First-principles data

[r²SCAN+rVV10] free-standing (111) slab of polar orthorhombic (Pca21) ZrO2 with 3 cation layers, c is the polar axis, no adsorbates, in-plane lattice allowed to relax, areas and surface polarity labels refer to the as-cut slab (remark: not checked against measurements; the film left that phase as it relaxed, and what it became depends on the search): lower principal in-plane strain from the bulk's lattice (positive if tensile) = -7.07 %, higher principal in-plane strain from the bulk's lattice (positive if tensile) = -4.52 %, energy gained by relaxing the in-plane lattice = 135.1 meV per cation
[B3LYP-D4/C-PCM] aqueous cleavage of the Si-O bond of Si(CH3)3-OSi(OH)3 (a cluster model of a silylated oxide or low-k film) by water (helped by F⁻), microsolvated by 3 additional H2O, c(etchant) = 1 mol/L, direct path without an adduct (remark: this method missed its lab check): free energy rise between the two structures that determine the ωB97M-V barrier (25 °C) = 118.7 kJ mol⁻¹
[PBEsol on r²SCAN+rVV10 geometries] W substituting for Hf at the 180° domain wall on (010) in ferroelectric orthorhombic (Pca2_1) HfO2, DW type: locally Pbca with tetragonal pattern inverted and no polar-layer offset, charge: +2, defect position in nonpolar parent cell: (0, 0, 0), DW area per defect: 106 Å² (remark: not checked against measurements; uncorrected for its images' field, which can attract the wall): binding energy of the defect to the domain wall, positive for attraction = -0.008 eV, absolute energy difference between the two domains = 0.000 eV
[r²SCAN with HSE06 band edges] indium gallium zinc oxide (R3m), potassium at the zinc position, best-case growth conditions for incorporation, μ_K = -2.23 eV and μ_Zn = -2.18 eV with the elemental standard states as zero (remark: not checked against measurements): E_form at the VBM (q = +1) = 3.89 eV, E_form at the VBM (q = -1) = 4.56 eV, defect formation energy at mid-gap = 3.04 eV
[scalar-relativistic r²SCAN] isolated neutral Ga–Sr atom pair, minimum-energy electronic state among those found: energy of the next electron configuration found above the lowest at 0.25 Å separation = 0.71 eV, energy of the next electron configuration found above the lowest at 0.3 Å separation = 0.45 eV, energy of the next electron configuration found above the lowest at 0.4 Å separation = 0.20 eV, energy of the next electron configuration found above the lowest at 0.45 Å separation = 0.74 eV, energy of the next electron configuration found above the lowest at 0.5 Å separation = 0.06 eV, energy of the next electron configuration found above the lowest at 0.6 Å separation = 0.02 eV
[PBE0-D3(BJ)//ωB97X-D3(BJ)] gas-phase dissociation AlMe2(NHtBu) → AlMe2 + NHtBu (remark: not checked against measurements): bond dissociation energy at 0 K = 4.15 eV
[detailed balance with unit sticking on optB88-vdW//rev-vdW-DF2] Al(C2H5)2(dmap) adsorbed on Al/Ni-terminated NiAl(110), dmap: 1-dimethylamino-2-propoxide (remark: the same calculation in rev-vdW-DF2 missed its lab check on binding energies): log10 of the thermal desorption rate constant k_des in s⁻¹ at 200 °C = 0.0, log10 of the thermal desorption rate constant k_des in s⁻¹ at 300 °C = 3.3, log10 of the thermal desorption rate constant k_des in s⁻¹ at 400 °C = 5.6
[HSE06 band edges on the r²SCAN+rVV10 line-up] a shorted capacitor of wurtzite Al0.67Sc0.33N (0001) between Pt(111) electrodes, 8 cation planes thick, ordered alloy with zigzag chains of the rarer cation, at -1% biaxial strain, fcc Pt strained to fit the film, abrupt single-domain model (remark: this method missed its lab check): n-type SBH (polarization away from the interface) = 2.33 eV, φ_Bn at the interface where P points from the film into the electrode = 2.69 eV, Φ_p (P pointing away from the interface) = 2.10 eV, p-type SBH (polarization into the interface) = 1.74 eV